First-principles data

With GGA-PBEsol, we obtain for Y substituting for La in LaGa2 (space group Cmmm) (under -2.4% of biaxial strain in the (11-20) plane, 12.5% Y) a N(E) within ~0.4 eV of EF of 0.585 states/eV per atom.
Calculations on a neutral Ag vacancy (11-fold site) in Ag5ZnIn (space group P4/mmm) (28-atom cell) with GGA-PBEsol yield a N(E) within ~0.4 eV of EF of 0.340 states/eV per atom.
Calculations on a neutral vacancy on the platinum sublattice (V_Pt) in PtCu (space group I41/amd, tetragonal) (32-site supercell) with r²SCAN yield a N(E) within ~0.4 eV of EF of 0.775 states/eV per atom.
Calculations on the neutral oxygen interstitial (O_i) in ScPd14Ag (space group P4/mmm, tetragonal) (32-site supercell) with HSE yield a N(E) within ~0.4 eV of EF of 0.720 states/eV per atom.